rev-vdW-DF2 gives adsorbed W(CO)₆ on bare Co(0001) (adsorbed without dissociation, 1.19/nm²) (remark: the same calculation in r2SCAN+rVV10 missed its lab check; at best metastable, as a reacted form is lower in r2SCAN+rVV10) an adsorption energy, defined as E(adsorbate/surface) − E(surface) − E(free adsorbate) of -2.51 eV.

r²SCAN predicts that chlorine substituting for aluminum at the Σ7 (321)[1̄11] symmetric tilt grain boundary in CsCl-type NiAl (substituting for Al 0.5 Å from the boundary plane, one solute atom per 0.92 nm²) (remark: not checked against measurements; the solute relaxes over 1 Å off that site) has a solute binding energy relative to a substitutional site in bulk NiAl, negative if bound of -1.68 eV.

rev-vdW-DF2 on r2SCAN+rVV10 geometries gives the reaction Si-O + H2O → Si-OH + H-O of one molecule with one Si-O bond in PSG with a 1:8 P:Si atomic ratio (modeled as Si₃₂P₄O₇₄) (avg. over 3 typical bond sites) (remark: barely checked against measurements; the glass is a bond-switching model; probably about 0.2 eV too low, to judge by coupled cluster on molecules; at some sites it includes a lasting rearrangement of the glass) a ΔE‡ (relative to the separated gas molecule and glass) of 1.37 eV.

HSE06 + transition-state theory with a kT/h prefactor predicts that an O vacancy near the interface in HfO₂/SiO₂/Si(001) (0.1 Å into the amorphous SiO2 from interface 3, the second interface of SiO2 with HfO2, total charge +1, reaction: H in the O vacancy → the vacancy + H on a nearby anion) (remark: one path at one site in one model; not checked against measurements) has a log10 of the forward rate constant (s⁻¹) from the ZPE-corrected barrier at 125 °C of -12.8 and a log10 of the forward rate constant (s⁻¹) from the ZPE-corrected barrier at 400 °C of -2.1.

r²SCAN predicts that a random zinc-blende Ga0.25In0.75As alloy has a ⟨q_Bader(Ga)⟩ of 0.77 e, a ⟨q_Bader(In)⟩ of 0.84 e and a ⟨q_Bader(As)⟩ of -0.82 e.

r2SCAN+rVV10 gives the previously adsorbate-free (101̄0) face of AlN loaded with 3.2 HBr per square nanometer (surface unit cell of 0.93 nm²) a vacuum potential energy step change from the unmodified surface, relative to the deep-slab potential of 1.09 eV.

r²SCAN gives an O atom (bonded to 1 Ga and 3 Zn; 2.72 Å from the defect) at an O vacancy holding two H (charge 0; as two H on metals; the missing O was bonded to 2 In and 1 Ga; nearest metals Ga at 1.8 Å, In at 2.1 Å, Zn at 3.0 Å, In at 3.2 Å and Zn at 3.4 Å) in amorphous indium gallium zinc oxide with an atomic ratio of In:Ga:Zn = 5:1:6 (remark: not checked against measurements; a learned potential made the glass; includes a lasting rearrangement of the glass; with the core hole its sign may differ) an initial-state O 1s core-level shift (CLS) from the mean O binding energy in the defect-free film of 0.32 eV and an O 1s binding energy shift without final-state effects, relative to the same atom in the absence of the defect of 0.04 eV.

r²SCAN predicts that a Zn atom (neighbours O at 1.97, 1.99, 2.13 and 2.17 Å; H at 1.76 Å; nearest metal Zn at 2.92 Å; 1.76 Å from the defect) at interstitial H (charge 0; as H on metal; nearest metals Zn at 1.7 Å, Zn at 1.8 Å, In at 3.0 Å, In at 3.1 Å and Zn at 3.2 Å) in amorphous indium-zinc oxide (1:1 In:Zn) (remark: a learned potential made the glass; the structure isn't a minimum in HSE06; this form is never the stable one in HSE06) has a site-projected s spin magnetisation (PAW sphere) of -0.005 electrons, a p-orbital spin population in the atom's PAW sphere of 0.025 electrons and an on-site d spin population (PAW sphere) of 0.051 electrons.

r2SCAN+rVV10//rev-vdW-DF2 predicts that the reaction CH₃CCH₂* + O* → CH₃CCH* + OH* on the Mo(110) surface (remark: the same calculation in rev-vdW-DF2 missed its lab check; a lower path, on which other bonds change too, may exist) has an activation energy relative to the separately adsorbed reactants of 1.35 eV.

r2SCAN-D4//ωB97X-D3(BJ) predicts that the N₂⁺ + Au + 2e⁻ fragmentation channel of gas-phase Au(N₂) under electron ionization (remark: not checked against measurements) has a minimum energy thermochemically required for the reaction at 0 K of 15.60 eV.

r2SCAN+rVV10 on rescaled rev-vdW-DF2 geometries predicts that Ge-doped Ru(0001) (one substitutional Ge in the topmost layer) (remark: the same calculation in rev-vdW-DF2 missed its lab check on pure metals) has an E_sub (Ge replacing Ru, solid Ge and Ru as references) of -1.62 eV and an E_segr from a like site at 4.2 Å depth to this site (negative if exothermic) of -1.85 eV.

HSE06//r2SCAN+rVV10 gives the removal of one surface atom as H2O(g) on fluorinated monoclinic ZrO₂(001), with 7.5 bridging F per nm², after adsorbing 3.7 HF per nm² (surface unit cell of 1.07 nm²) (remark: not checked against measurements; an upper bound) an energy required for removal at the least strongly held site found, any ligands being taken from the surface of 1.94 eV.

r2SCAN+rVV10//rev-vdW-DF2 predicts that Rh(CH₂CHCH₂)(CH₂CHCH) on Al/Rh-terminated RhAl(110) (remark: the same calculation in rev-vdW-DF2 missed its lab check) has a formation energy relative to Rh(s), CH₄(g) and H₂(g) of 5.50 eV.

ωB97X-D3(BJ) gives gaseous SiBrI⁻ (doublet, anion of: bromoiodosilylene) a mode 1 harmonic frequency (3 modes sorted low to high) of 86 cm-1, a mode 2 harmonic frequency (3 modes sorted low to high) of 286 cm-1 and a mode 3 harmonic frequency (3 modes sorted low to high) of 330 cm-1.

HSE06 predicts that a vacancy–fluorine defect pair (Vac_Hf–F_O) in HfSiO₄ (space group I4₁/amd) (most stable geometry for each charge state) (remark: not checked against measurements) has an ε(-1/-3) − Ev of 1.93 eV, a rate of change with pressure of ET − EV for the (-1/-3) level of 15 meV/GPa and a ∂(E_CBM − ε(-1/-3))/∂P of 10 meV/GPa.

r2SCAN+rVV10 gives the reaction In* + F* + Al(CH3)3(g) → In(CH3)* + AlF(CH3)2(g) at a top In atom (originally bonded to 3 O and 3 F) on fluorine-terminated bixbyite-type In₂O₃(111) with a F surface density of 3.4 nm⁻² (surface unit cell of 1.78 nm²) (remark: not checked against measurements; a state may be metastable) a ligand uptake energy (negative = exothermic) of -0.08 eV.